clean (111) surface of rhodium, Si atom (bonded to N and 3 C; one of 2 alike) of intact adsorbed SiMe3(NHSiMe3), adsorbate coverage of 1.01 per nm² by PBEsol ΔSCF on r2SCAN+rVV10 geometries (remark: not checked against measurements; at best metastable, as a reacted form is lower) → core-level Si 2p3/2 binding-energy shift (relative to Si bonded to N and 3 C in gaseous SiMe3(NHSiMe3), after adding the adsorbate-free surface's work function) -0.49 eV
SiO2(101) (α-cristobalite, single SiOH: 4.9 nm⁻²), Si atom (in SiH2; bonded to 2 H, and to O of the surface) of the adsorbed product of the step O-SiH2(NEt2)* + H → O-SiH2* + HNEt2 (earlier: SiH2(NEt2)2 binds at O-H and loses NEt2 as HNEt2), adsorbate coverage of 0.61 per nm² by HSE06 ΔSCF on r2SCAN+rVV10 geometries (remark: not checked against measurements; the product may have lower forms) → core-level Si 2p3/2 binding-energy shift (relative to Si bonded to 2 H and 2 N in gaseous SiH2(NEt2)2) 1.53 eV
β-Si3N4(0001) surface with 6.0 NH2 and 6.0 NH groups per nm², Si atom (in Cl4H2NSi2; bonded to 3 Cl and Si) of the adsorbed product of the step N-Si(SiCl3)Cl2* + NH3 → N-Si(SiCl3)Cl(NH2)* + HCl (earlier: Si2Cl6 binds at N-H and loses Cl as HCl; SiCl3 = trichlorosilyl), adsorbate coverage of 0.67 per nm² by r2SCAN ΔSCF on r2SCAN+rVV10 geometries (remark: not checked against measurements; the product may have lower forms) → Si 2p3/2 CLS vs. the Si site with 3 Cl and one Si as bonded neighbors in gas-phase Si2Cl6 -2.23 eV, initial-state Si 2p3/2 CLS vs. Si with 3 Cl and one Si as nearest neighbors in Si2Cl6 vapor -1.39 eV, Si 2p3/2 final-state shift vs. Si with 3 Cl and one Si as nearest neighbors in Si2Cl6 vapor -0.84 eV
bare MgO(100) surface, Si atom (in H9NSi3; bonded to 3 H and N) of reacted trisilylamine (rearranged), adsorbate coverage of 0.71 per nm² by r2SCAN ΔSCF on r2SCAN+rVV10 geometries (remark: not checked against measurements; other products may be lower) → Si 2p3/2 core-level shift with respect to gaseous SiH3(NSi2H6) (its Si bound to 3 H and N) -2.07 eV, initial-state part of the Si 2p3/2 shift (relative to Si bonded to 3 H and N in gaseous SiH3(NSi2H6)) -1.05 eV, final-state (screening) part of the Si 2p3/2 shift (relative to Si bonded to 3 H and N in gaseous SiH3(NSi2H6)) -1.02 eV
distorted cubic TaN(100) without adsorbates, Si atom (bonded to 4 H, and to N of the surface) of intact adsorbed SiH4, adsorbate coverage of 0.65 per nm² by RPBE ΔSCF on r2SCAN+rVV10 geometries (remark: not checked against measurements; the thin slab distorts; the surface is metastable, as it has a lower form; the slab is probably too thin, so it may be 0.4 eV off; at best metastable, as a reacted form is lower) → work-function-corrected Si 2p3/2 binding energy shift vs. Si with 4 bonded H neighbours in SiH4 vapour (Φ of the adsorbate-free surface added) -2.47 eV
Mo(110), with half a layer of O in threefold hollows (2×1), Si atom (bonded to H and 3 C) of intact adsorbed SiHMe3, coverage 0.89 per nm² by PBEsol ΔSCF on r2SCAN+rVV10 geometries (remark: not checked against measurements; at best metastable, as a reacted form is lower) → core-level Si 2p3/2 binding-energy shift (relative to Si bonded to H and 3 C in gaseous SiHMe3, after adding the adsorbate-free surface's work function) -0.63 eV
bare TiN(100) surface, Si atom (in H9NSi3; bonded to 3 H and N) of reacted trisilylamine (rearranged), adsorbate coverage of 0.86 per nm² by RPBE ΔSCF on r2SCAN+rVV10 geometries (remark: not checked against measurements; other products may be lower) → Si 2p3/2 core-level shift with respect to gaseous SiH3(NSi2H6) (its Si bound to 3 H and N) after addition of the adsorbate-free surface work function -2.66 eV
clean α-Al2O3(0001) slab, Si atom (bonded to 4 Cl) of intact adsorbed SiCl4, adsorbate coverage of 0.73 per nm² by r2SCAN ΔSCF on r2SCAN+rVV10 geometries (remark: not checked against measurements; at best metastable, as a reacted form is lower) → silicon 2p3/2 core-electron binding energy shift (ΔCEBE) from Si bonded to 4 Cl in gaseous SiCl4 -0.32 eV, initial-state component of the Si 2p3/2 binding energy shift with respect to Si coordinated by 4 Cl atoms in gaseous SiCl4 0.63 eV, screening contribution to the Si 2p3/2 binding energy shift with respect to Si bound to 4 Cl atoms in gaseous SiCl4 -0.95 eV
bare NiAl(110) surface, Si atom (in CH3Cl2Si; bonded to C and 2 Cl, and to Ni of the surface) of reacted SiMeCl3 (split into CH3Cl2Si (on Ni) and Cl (on Al and Ni)), adsorbate coverage of 1.08 per nm² by RPBE ΔSCF on r2SCAN+rVV10 geometries (remark: not checked against measurements; other products may be lower) → core-level Si 2p3/2 binding-energy shift (relative to Si bonded to C and 3 Cl in gaseous SiMeCl3, after adding the adsorbate-free surface's work function) -3.28 eV
clean (0001) surface of ruthenium, Si atom (bonded to 3 Ru of the surface) of reacted SiH2I2 (split into Si (on Ru), 2 × H (on Ru) and 2 × I (on Ru)), adsorbate coverage of 0.99 per nm² by RPBE ΔSCF on r2SCAN+rVV10 geometries (remark: not checked against measurements; other products may be lower) → EB(Si 2p3/2) + Φ(adsorbate-free surface) − EB(Si 2p3/2, Si bonded to 2 H and 2 I in SiH2I2 gas) -4.44 eV
amorphous HfO2 with 6.7 OH per nm², Si atom (bonded to O and 3 C) of intact adsorbed SiMe3(OEt), coverage 0.84 per nm² by HSE06 ΔSCF on r2SCAN+rVV10 geometries (remark: not checked against measurements; one small patch, and a learned potential made the glass) → core-level Si 2p3/2 binding-energy shift (relative to Si bonded to O and 3 C in gaseous SiMe3(OEt)) -0.41 eV
clean (111) surface of copper, Si atom (in C6H16NSi; bonded to 2 H and N, and to 3 Cu of the surface) of reacted SiH3(NiPr2) (split into C6H16NSi (on Cu) and H (on Cu)), adsorbate coverage of 1.14 per nm² by RPBE ΔSCF on r2SCAN+rVV10 geometries (remark: not checked against measurements; other products may be lower) → Si 2p3/2 core-level shift with respect to gaseous SiH3(NiPr2) (its Si bound to 3 H and N) after addition of the adsorbate-free surface work function -1.68 eV
bare (100)-oriented germanium surface with asymmetric dimers in a primitive (2×2) pattern, Si atom (in H8NSi3; bonded to 3 H and N; Si-N 1.75 Å) of reacted trisilylamine (split into H8NSi3 (on Ge) and H (on Ge)), adsorbate coverage of 0.78 per nm² by r2SCAN ΔSCF on r2SCAN+rVV10 geometries (remark: not checked against measurements; other products may be lower) → Si 2p3/2 core-level shift with respect to gaseous SiH3(NSi2H6) (its Si bound to 3 H and N) -1.04 eV, initial-state part of the Si 2p3/2 shift (relative to Si bonded to 3 H and N in gaseous SiH3(NSi2H6)) 0.74 eV, final-state (screening) part of the Si 2p3/2 shift (relative to Si bonded to 3 H and N in gaseous SiH3(NSi2H6)) -1.78 eV
AlN(0001), with NH2 on three in four of the top Al atoms and NH3 on the rest, Si atom (in Cl5Si2; bonded to 3 Cl and Si) of reacted Si2Cl6 (split into Cl5H2NSi2 (with NH2 from the slab, with no bond to the surface) and Cl (on Al)), coverage 1.00 per nm² by PBEsol ΔSCF on r2SCAN+rVV10 geometries (remark: not checked against measurements; the slab has an unscreened polarization field; other products may be lower) → Si 2p3/2 CLS vs. the Si site with 3 Cl and one Si as bonded neighbors in gas-phase Si2Cl6 -1.90 eV
bare Si(100), with buckled dimers (p(2×2)), Si atom (in SiH3; bonded to 3 H, and to Si of the surface) of reacted SiH3(NEt2) (split into SiH3 (on Si) and C4H10N (on Si)), coverage 0.85 per nm² by HSE06 ΔSCF on r2SCAN+rVV10 geometries (remark: not checked against measurements; other products may be lower) → core-level Si 2p3/2 binding-energy shift (relative to Si bonded to 3 H and N in gaseous SiH3(NEt2)) -1.60 eV
bare RuAl(110) surface, Si atom (in C2H6FSi; bonded to F and 2 C, and to Ru of the surface) of reacted SiMe3F (split into C2H6FSi (on Ru) and CH3 (on Ru)), adsorbate coverage of 1.00 per nm² by RPBE ΔSCF on r2SCAN+rVV10 geometries (remark: not checked against measurements; other products may be lower) → core-level Si 2p3/2 binding-energy shift (relative to Si bonded to F and 3 C in gaseous SiMe3F, after adding the adsorbate-free surface's work function) -2.08 eV
clean (110) surface of tungsten, Si atom (in C3H7Si; bonded to C, and to 4 W of the surface) of reacted Si(nPr)Cl3 (split into C3H7Si (on W) and 3 × Cl (on W)), adsorbate coverage of 0.88 per nm² by RPBE ΔSCF on r2SCAN+rVV10 geometries (remark: not checked against measurements; other products may be lower) → core-level Si 2p3/2 binding-energy shift (relative to Si bonded to C and 3 Cl in gaseous Si(nPr)Cl3, after adding the adsorbate-free surface's work function) -5.23 eV
clean (0001) surface of cobalt, Si atom (in Cl2Si; bonded to 2 Cl, and to 2 Co of the surface) of reacted SiH2Cl2 (split into Cl2Si (on Co) and 2 × H (on Co)), adsorbate coverage of 1.19 per nm² by r2SCAN ΔSCF on r2SCAN+rVV10 geometries (remark: not checked against measurements; other products may be lower) → EB(Si 2p3/2) + Φ(adsorbate-free surface) − EB(Si 2p3/2, Si bonded to 2 H and 2 Cl in SiH2Cl2 gas) -3.43 eV, initial-state contribution to the Si 2p3/2 core-level shift relative to Si bonded to 2 H and 2 Cl in gas-phase SiH2Cl2, after adding the work function of the adsorbate-free surface 0.20 eV, final-state (screening) part of the Si 2p3/2 shift (relative to Si bonded to 2 H and 2 Cl in gaseous SiH2Cl2, after adding the adsorbate-free surface's work function) -3.63 eV
bare a-InGaZnO4 surface, Si atom (bonded to N and 3 C) of intact adsorbed SiMe3(NMe2), adsorbate coverage of 0.86 per nm² by r2SCAN ΔSCF on r2SCAN+rVV10 geometries (remark: not checked against measurements; one small patch, and a learned potential made the glass) → Si 2p3/2 BE shift relative to gas-phase TMSDMA (Si bonded to N and 3 C) 0.89 eV, initial-state part of the Si 2p3/2 shift (relative to Si bonded to N and 3 C in gaseous SiMe3(NMe2)) 1.88 eV, final-state (screening) part of the Si 2p3/2 shift (relative to Si bonded to N and 3 C in gaseous SiMe3(NMe2)) -0.99 eV
clean CoSi2(111) with the surface stacking sequence Si/Co/Si, Si atom (bonded to O and 3 C) of intact adsorbed SiMe3(OMe), adsorbate coverage of 0.91 per nm² by r2SCAN ΔSCF on r2SCAN+rVV10 geometries (remark: not checked against measurements; the hole is probably overscreened in this small cell) → core-level Si 2p3/2 binding-energy shift (relative to Si bonded to O and 3 C in gaseous SiMe3(OMe), after adding the adsorbate-free surface's work function) 0.55 eV, final-state (screening) part of the Si 2p3/2 shift (relative to Si bonded to O and 3 C in gaseous SiMe3(OMe), after adding the adsorbate-free surface's work function) -1.70 eV
(2×2)-O_fcc/Ir(111) at θ_O = 0.25, Si atom (in C4H12NSi; bonded to N and 2 C, and to O of the surface) of reacted SiMe3(NMe2) (split into C4H12NSi (on Ir and O) and CH3 (on O)), adsorbate coverage of 0.98 per nm² by r2SCAN ΔSCF on r2SCAN+rVV10 geometries (remark: not checked against measurements; other products may be lower) → core-level Si 2p3/2 binding-energy shift (relative to Si bonded to N and 3 C in gaseous SiMe3(NMe2), after adding the adsorbate-free surface's work function) 1.52 eV, initial-state part of the Si 2p3/2 shift (relative to Si bonded to N and 3 C in gaseous SiMe3(NMe2), after adding the adsorbate-free surface's work function) 3.22 eV, final-state (screening) part of the Si 2p3/2 shift (relative to Si bonded to N and 3 C in gaseous SiMe3(NMe2), after adding the adsorbate-free surface's work function) -1.70 eV